Simulation summary

NbSe2, free-standing 2D crystal, two layers, turned 180°, Se over a hollow / GGA-PBE / density of states within about 0.2 eV of the Fermi level 0.858 states/eV per atom